DFT results

crystal	case	method	remark	result
amorphous InGaZnO_x (In/Ga/Zn molar ratio 3/2/1)	O atom (bonded to 2 In and 2 Zn at 1.90 to 2.42 Å), defect-free, quenched sample 7	r2SCAN	such values missed their lab check; a learned potential made the glass; the sign means little, as η is near 1	nuclear quadrupole coupling constant C_Q of ¹⁷O -2.42 MHz; electric field gradient asymmetry parameter 0.96
a-Ga-Zn-O (cation ratio Ga:Zn = 1:2)	O atom (bonded to 2 Ga and 2 Zn; 2.60 Å from the defect) at an O vacancy holding one H (charge -1; as H on metal; the missing O was bonded to 2 Ga and 1 Zn; nearest metals Zn at 1.8 Å, Ga at 1.9 Å, Ga at 2.1 Å, Zn at 2.7 Å and Ga at 3.4 Å)	LAK on r²SCAN geometries	such values missed their lab check; a learned potential made the glass; metals trap two of the electrons, and in HSE06 such forms are almost never as stable as charge +1	nuclear quadrupole coupling constant C_Q of ¹⁷O 2.66 MHz
a-In-Ga-O (cation ratio In:Ga = 2:1)	O atom (bonded to 3 In and 1 Ga; 2.67 Å from the defect) at interstitial H (charge -1; as H on metal; nearest metals In at 2.0 Å, In at 2.0 Å, Ga at 3.0 Å, Ga at 3.2 Å and In at 3.5 Å)	r2SCAN	such values missed their lab check; a learned potential made the glass; usually not the lowest form at this charge; includes a lasting rearrangement of the glass	nuclear quadrupole coupling constant C_Q of ¹⁷O 4.26 MHz; electric field gradient asymmetry parameter 0.55
amorphous InGaZnO_x (In/Ga/Zn molar ratio 1/3/6)	O atom (bonded to 2 Ga and 1 Zn; 2.42 Å from the defect) at interstitial H (charge -1; as H on metal; nearest metals Zn at 1.7 Å, Ga at 1.9 Å, Ga at 2.8 Å, In at 2.8 Å and Zn at 2.9 Å)	HSE06 on r²SCAN geometries	such values missed their lab check; a learned potential made the glass; usually not the lowest form at this charge	nuclear quadrupole coupling constant C_Q of ¹⁷O 3.85 MHz
amorphous In-Ga oxide (In:Ga = 1:5)	O atom (bonded to 1 In and 2 Ga; 3.00 Å from the defect) at an O vacancy (charge 0; the missing O was bonded to 1 In and 2 Ga; nearest metals Ga at 1.3 Å, Ga at 1.8 Å, In at 2.4 Å, Ga at 3.3 Å and Ga at 3.6 Å)	r2SCAN	such values missed their lab check; a learned potential made the glass	nuclear quadrupole coupling constant C_Q of ¹⁷O 5.21 MHz; electric field gradient asymmetry parameter 0.39
a-Ga-Zn-O (cation ratio Ga:Zn = 5:1)	O atom (bonded to 2 Ga and 1 Zn; 2.60 Å from the defect) at an O vacancy (charge +2; the missing O was bonded to 2 Ga and 1 Zn; nearest metals Zn at 2.1 Å, Ga at 2.4 Å, Ga at 2.6 Å, Ga at 2.9 Å and Ga at 3.2 Å)	LAK on r²SCAN geometries	such values missed their lab check; a learned potential made the glass	nuclear quadrupole coupling constant C_Q of ¹⁷O 4.61 MHz
amorphous In-Ga-Zn oxide (In:Ga:Zn = 2:1:3)	O atom (bonded to 1 In and 3 Zn; 3.66 Å from the defect) at interstitial H (charge -1; as a hydroxyl; nearest metals Zn at 2.5 Å, Ga at 2.7 Å, Zn at 2.7 Å, In at 2.9 Å and In at 2.9 Å)	LAK on r²SCAN geometries	such values missed their lab check; a learned potential made the glass; it may ionize in a larger cell; metals trap two of the electrons, and in HSE06 such forms are almost never as stable as charge +1; includes a lasting rearrangement of the glass	nuclear quadrupole coupling constant C_Q of ¹⁷O -2.69 MHz
amorphous Ga-Zn oxide (Ga:Zn = 1:5)	O atom (bonded to 2 Ga and 1 Zn; 4.00 Å from the defect) at interstitial H (charge -1; as H on metal; nearest metals Zn at 1.6 Å, Ga at 1.7 Å, Ga at 3.1 Å, Zn at 3.2 Å and Zn at 3.4 Å)	LAK on r²SCAN geometries	such values missed their lab check; a learned potential made the glass; usually not the lowest form at this charge	nuclear quadrupole coupling constant C_Q of ¹⁷O 5.09 MHz
amorphous In-Ga-Zn oxide (In:Ga:Zn = 3:1:1)	O atom (bonded to 3 In and 1 Ga at 1.84 to 2.49 Å), defect-free, quenched sample 5	HSE06 on r²SCAN geometries	such values missed their lab check; a learned potential made the glass; the sign means little, as η is near 1	nuclear quadrupole coupling constant C_Q of ¹⁷O 3.77 MHz
amorphous In-Ga oxide (In:Ga = 1:1)	O atom (bonded to 2 In and 2 Ga at 1.94 to 2.24 Å), defect-free, quenched sample 5	r2SCAN	such values missed their lab check; a learned potential made the glass	nuclear quadrupole coupling constant C_Q of ¹⁷O 3.40 MHz; electric field gradient asymmetry parameter 0.51
amorphous InGaZnO_x (In/Ga/Zn molar ratio 4/1/1)	O atom (bonded to 4 In; 2.62 Å from the defect) at an O vacancy holding one H (charge +1; as H on metal; the missing O was bonded to 4 In; nearest metals In at 2.1 Å, In at 2.3 Å, In at 2.5 Å, In at 2.6 Å and Ga at 3.3 Å)	r2SCAN	such values missed their lab check; a learned potential made the glass; the sign means little, as η is near 1	nuclear quadrupole coupling constant C_Q of ¹⁷O -2.69 MHz; electric field gradient asymmetry parameter 0.95
amorphous InGaZnO_x (In/Ga/Zn molar ratio 1/4/1)	O atom (bonded to 2 Ga and 1 Zn; 3.84 Å from the defect) at an O vacancy holding one H (charge +1; as H on metal; the missing O was bonded to 1 In and 2 Ga; nearest metals Ga at 1.8 Å, Ga at 1.9 Å, In at 2.4 Å, Ga at 3.2 Å and Ga at 3.5 Å)	HSE06 on r²SCAN geometries	such values missed their lab check; a learned potential made the glass	nuclear quadrupole coupling constant C_Q of ¹⁷O 5.28 MHz